| formula | case | functional | remark | out-of-plane polar cation-anion offset in cation plane 1 [Å] | out-of-plane polar cation-anion offset in cation plane 2 [Å] | out-of-plane polar cation-anion offset in cation plane 3 [Å] | out-of-plane polar cation-anion offset in cation plane 4 [Å] | out-of-plane polar cation-anion offset in cation plane 5 [Å] | out-of-plane polar cation-anion offset in cation plane 6 [Å] |
|---|---|---|---|---|---|---|---|---|---|
| a shorted capacitor of polar (Pca21) Hf0.5Zr0.5O2 (111) between Al(111) electrodes | 6 cation planes thick, ordered alloy, fcc Al strained to fit the film, abrupt single-domain model, polarization counted from cubic fluorite, planes counted from the interface that the polarization points away from | r²SCAN+rVV10 | not checked against measurements | 0.16 | 0.17 | 0.17 | 0.17 | 0.17 | 0.18 |
| Al(111)/w-Al₀.₆₇Sc₀.₃₃N(0001)/Al(111) capacitor in short circuit | 8 cation planes thick, ordered alloy with zigzag chains of the rarer cation, fcc Al strained to fit the film, abrupt single-domain model, with 1/3 O added for each outermost cation at its top interface, polarized away from the top interface, planes counted from the interface that the polarization points away from | r²SCAN+rVV10 | not checked against measurements; an electrode reconstructed | 0.45 | 0.47 | 0.47 | 0.47 | 0.47 | 0.47 |
| metal-ferroelectric-metal stack of (001)-oriented P4mm BaTiO₃ and Pt(001) electrodes at zero bias | 13 cation planes thick, ending in BaO, fcc Pt strained to fit the film, abrupt single-domain model, planes counted from the interface that the polarization points away from | r²SCAN+rVV10 | not checked against measurements | 0.36 | 0.13 | 0.17 | 0.16 | 0.16 | 0.16 |
| hexagonal wurtzite GaN(0001) slab between the Ta-terminated (111) surfaces of two TaC electrodes shorted together | 8 cation planes thick, rock-salt TaC strained to fit the film, single domain, planes counted from the interface that the polarization points away from | r²SCAN+rVV10 | not checked against measurements; an interface reacted | 0.62 | 0.63 | 0.63 | 0.63 | 0.63 | 0.63 |